GaIn11Ba (space group C2/m, No. 12) by DFT (r2SCAN) -> absorption of a small sphere in water (400 to 700 nm) 6.5 μm²/μm³, absorption of a small sphere in water (700 to 1350 nm) 1.6 μm²/μm³
ScZr5Al6 (space group Immm) by DFT (r2SCAN) -> absorption of a small sphere in water (400 to 700 nm) 15 μm²/μm³, absorption of a small sphere in water (700 to 1350 nm) 6.8 μm²/μm³
Al6Pt4Ca (space group P-6m2, No. 187) by DFT (r2SCAN) -> absorption of a small sphere in water (400 to 700 nm) 24 μm²/μm³, absorption of a small sphere in water (700 to 1350 nm) 3.4 μm²/μm³
InPd12Y3 (space group P4/mmm, No. 123) by DFT (r2SCAN) -> absorption of a small sphere in water (400 to 700 nm) 11 μm²/μm³, absorption of a small sphere in water (700 to 1350 nm) 6.4 μm²/μm³
PuEuF6 (space group R-3m, No. 166) by r2SCAN+U -> absorption of a small sphere in water (400 to 700 nm) 1.0 μm²/μm³, absorption of a small sphere in water (700 to 1350 nm) 0.53 μm²/μm³
BaAu3GaAl (space group Cmcm) by DFT (r2SCAN) -> absorption of a small sphere in water (400 to 700 nm) 23 μm²/μm³, absorption of a small sphere in water (700 to 1350 nm) 6.3 μm²/μm³
In2Sc2S (space group R-3m, No. 166) by DFT (r2SCAN) -> absorption of a small sphere in water (400 to 700 nm) 20 μm²/μm³, absorption of a small sphere in water (700 to 1350 nm) 6.0 μm²/μm³
Sc3Zr2Ag3 (space group Immm) by DFT (r2SCAN) -> absorption of a small sphere in water (400 to 700 nm) 20 μm²/μm³, absorption of a small sphere in water (700 to 1350 nm) 5.9 μm²/μm³
InRhSb (space group F-43m, No. 216) by DFT (r2SCAN) -> absorption of a small sphere in water (400 to 700 nm) 19 μm²/μm³, absorption of a small sphere in water (700 to 1350 nm) 8.0 μm²/μm³
Mo2Zr2C3 (space group C2/m, No. 12) by DFT (r2SCAN) -> absorption of a small sphere in water (400 to 700 nm) 13 μm²/μm³, absorption of a small sphere in water (700 to 1350 nm) 5.5 μm²/μm³
Pd4LaS2 (space group P42/mnm, No. 136) by DFT (r2SCAN) -> absorption of a small sphere in water (400 to 700 nm) 15 μm²/μm³, absorption of a small sphere in water (700 to 1350 nm) 3.5 μm²/μm³
Al7Ca2 (space group R-3m, No. 166) by DFT (r2SCAN) -> absorption of a small sphere in water (400 to 700 nm) 10 μm²/μm³, absorption of a small sphere in water (700 to 1350 nm) 3.3 μm²/μm³